Computed values

DFT-LDA run on Gd-substituted wurtzite GaN (8.33% cation-site substitution), (0001)-oriented film at +3% biaxial strain, single Ga₄₄Gd₄N₄₈ special quasirandom structure (remark: not checked against measurements) finished: lattice constant a = 3.305 Å, lattice constant c = 5.082 Å
r2SCAN+rVV10 run on Al-doped rutile TiO₂ with 4 Al replacing Ti and 2 O vacancies per 16 formula units, minimum-energy configuration among those sampled, fully optimized, C2/m symmetry, axes as in undistorted rutile, ordered a ≤ b (remark: not checked against measurements) finished: lattice constant a = 4.544 Å, lattice constant b = 4.561 Å, lattice constant c = 2.931 Å, volume per formula unit = 30.33 Å³, largest deviation of a cell angle from 90° = 2.8 degrees
r2SCAN+rVV10 run on polar orthorhombic (Pca21) Hf0.5Zr0.5O2 with Mg on 3.12% of the cation sites and compensating vacancies on 1.56% of the O sites, (001) film at -3% biaxial strain, one quasi-random Zr16Hf15MgO63 cell (remark: not checked against measurements) finished: lattice constant a = 5.084 Å, lattice constant b = 4.887 Å, lattice constant c = 5.180 Å
r2SCAN meta-GGA run on hexagonal intermetallic CaAgBi (P6₃/mmc) (remark: without dispersion, so weakly bound layers or chains may lie too far apart) finished: lattice constant a = 4.837 Å, lattice constant c = 8.098 Å
r2SCAN+rVV10 run on RP Ba₃Ti₂O₇, stress-free, space group Fmm2, the ideal Ruddlesden-Popper cell's axes a ≤ b finished: lattice constant a = 4.010 Å, lattice constant b = 4.010 Å, lattice constant c = 21.197 Å, volume per formula unit = 170.43 Å³
HSE06 hybrid DFT run on Pca2_1 ZrO₂:Ca with 3.12% Ca on the cation sublattice and 1.56% compensating plus 1.56% uncompensated V_O on the O sublattice, cell and ions relaxed to zero stress, single Zr₃₁CaO₆₂ SQS cell (remark: not checked against measurements) finished: lattice constant a = 5.265 Å, lattice constant b = 5.059 Å, lattice constant c = 5.097 Å
DFT-LDA run on zinc blende AlN doped with 25% Nd on the cation sites, cell and ions relaxed to zero stress, single Al₃₆Nd₁₂N₄₈ SQS cell (remark: not checked against measurements) finished: lattice constant a = 4.592 Å
r2SCAN+rVV10 run on wurtzite-structure GaN containing 12.5 at.% strontium and 12.5 at.% titanium relative to total cations, cell and ions relaxed to zero stress, single Ga₃₆Sr₆Ti₆N₄₈ SQS cell (remark: not checked against measurements) finished: lattice constant a = 3.295 Å, lattice constant c = 5.273 Å
DFT-LDA run on anatase-type TiO₂ with Ce occupying 4 of the Ti sites in 8 formula units, one quasirandom arrangement, vanishing stress tensor, sp. gr. P21, ideal anatase crystal axes labeled so that a ≤ b (remark: not checked against measurements; the anatase cell is probably only metastable; the anatase cell is partly reconstructed; one mode may be slightly unstable) finished: lattice constant a = 3.734 Å, lattice constant b = 3.734 Å, lattice constant c = 11.438 Å, volume per formula unit = 38.13 Å³, largest deviation of a cell angle from 90° = 11.9 degrees
r2SCAN meta-GGA run on rock salt Al0.67Sc0.33N with Mg on 2.08% of the cation sites and Hf on 2.08% of the cation sites, stress-free, one quasi-random Al30Sc16HfMgN48 cell (remark: not checked against measurements) finished: lattice constant a = 4.237 Å
DFT-LDA run on polar orthorhombic (Pca21) HfO₂ with Sr on 6.25% of the cation sites and compensating vacancies on 3.12% of the O sites, cell and ions relaxed to zero stress, single Hf₃₀Sr₂O₆₂ SQS cell (remark: not checked against measurements) finished: lattice constant a = 5.206 Å, lattice constant b = 4.981 Å, lattice constant c = 5.047 Å
r2SCAN+rVV10 run on perovskite SrTiO₃ with 4 Ti replaced by Sn in a supercell of 8 formula units, one SQS realization, cell and ions fully relaxed at 0 GPa, Cc, axes apc ≤ bpc ≤ cpc (remark: not checked against measurements) finished: lattice constant a = 3.945 Å, lattice constant b = 3.982 Å, lattice constant c = 3.982 Å, volume per formula unit = 62.54 Å³, mean bond angle at the anions that join octahedra = 165.6 degrees, largest deviation of a cell angle from 90° = 0.3 degrees
GGA-PBEsol run on In-doped layered hexagonal AlN (8.33% of cation sites, layers held flat), +2% biaxial strain relative to the wurtzite phase's (0001) plane, one Al₄₄In₄N₄₈ SQS cell (remark: not checked against measurements) finished: lattice constant a = 3.209 Å, lattice constant c = 4.416 Å
DFT-LDA run on Er-substituted wurtzite AlN (41.7% cation-site substitution), cell and ions relaxed to zero stress, single Al₂₈Er₂₀N₄₈ SQS cell (remark: not checked against measurements) finished: lattice constant a = 3.372 Å, lattice constant c = 5.124 Å
DFT-LDA run on (110)-oriented SrTiO₃/BaZrO₃ perovskite superlattice, 3 and 1 cation planes in turn, stress-free, space group Pmc21, pseudocubic axes a ≤ b (remark: not checked against measurements; its symmetry isn't settled) finished: lattice constant a = 3.924 Å, lattice constant b = 3.924 Å, lattice constant c = 3.968 Å, volume per formula unit = 61.10 Å³, mean bond angle at the anions that join octahedra = 169.4 degrees, largest deviation of a cell angle from 90° = 0.2 degrees
r2SCAN meta-GGA run on zirconium-doped zinc blende GaN, 6.25% of cation sites, with vacancy compensation on 2.08% of cation sites, cell and ions relaxed to zero stress, single Ga₄₄Zr₃N₄₈ SQS cell (remark: not checked against measurements) finished: lattice constant a = 4.532 Å